## La₃In₈Pb in Pmmm
r2SCAN meta-GGA results
remark: doubtful
D(E) averaged from about 0.4 eV below to about 0.4 eV above E_F: 0.396 states/eV per atom